First-principles data

At the r2SCAN level, Sr5Nb5O17 in No. 58 shows a crystallographic density Dx of 5.26 g/cm3, a decomposition energy (negative if stable) of -2 meV/atom, an E_coh of 6.50 eV atom⁻¹ and a D(EF) of 0.14 per eV per atom.

At the r2SCAN level, LaMg2GaO5 in No. 26 shows a crystallographic density Dx of 5.66 g/cm3, a decomposition energy (negative if stable) of 92 meV/atom and an E_coh of 5.59 eV atom⁻¹.

At the r2SCAN level, NaMg4 in P-6 shows a crystallographic density Dx of 1.57 g/cm3, a decomposition energy (negative if stable) of 12 meV/atom, an E_coh of 1.57 eV atom⁻¹ and a D(EF) of 0.38 per eV per atom.

At the r2SCAN level, Co6GaGe in No. 225 shows a crystallographic density Dx of 8.86 g/cm3, a decomposition energy (negative if stable) of 81 meV/atom, an E_coh of 4.38 eV atom⁻¹ and a D(EF) of 0.59 per eV per atom.

According to r²SCAN+U, In2VO5 in Pna21 has a crystallographic density Dx of 6.39 g/cm3 and a decomposition energy (negative if stable) of 0 meV/atom. As measured, In2VO5 (Pnma) has a density of 6.52 g/cm³ (single crystal, measured density).

According to r²SCAN+rVV10, InWO3 in No. 2 has a crystallographic density Dx of 8.59 g/cm3, a decomposition energy (negative if stable) of 13 meV/atom and an E_coh of 5.83 eV atom⁻¹.

At the r2SCAN level, CaMo3P in No. 139 shows a crystallographic density Dx of 6.72 g/cm3, a decomposition energy (negative if stable) of 294 meV/atom, an E_coh of 4.72 eV atom⁻¹ and a D(EF) of 0.69 per eV per atom.

At the r²SCAN+rVV10 level, AgHg2InTe4 in No. 121 shows a crystallographic density Dx of 6.91 g/cm3, a decomposition energy (negative if stable) of 3 meV/atom, an E_coh of 2.41 eV atom⁻¹ and a D(EF) of 0.00 per eV per atom.

According to r²SCAN+rVV10, AgMoPO4F2 in No. 2 has a crystallographic density Dx of 4.24 g/cm3, a decomposition energy (negative if stable) of 187 meV/atom and an E_coh of 4.85 eV atom⁻¹.

According to r²SCAN+rVV10, Rb2PaHfTe6 in Fm-3m has a crystallographic density Dx of 5.87 g/cm3, a decomposition energy (negative if stable) of 85 meV/atom, an E_coh of 4.01 eV atom⁻¹ and a D(EF) of 0.33 per eV per atom.

According to r2SCAN, La3Sn in No. 63 has a crystallographic density Dx of 6.89 g/cm3, a decomposition energy (negative if stable) of 15 meV/atom, an E_coh of 4.29 eV atom⁻¹ and a D(EF) of 1.06 per eV per atom.

At the r²SCAN+rVV10 level, HfNb2O7 in No. 2 shows a crystallographic density Dx of 7.86 g/cm3, a decomposition energy (negative if stable) of 8 meV/atom and an E_coh of 7.22 eV atom⁻¹.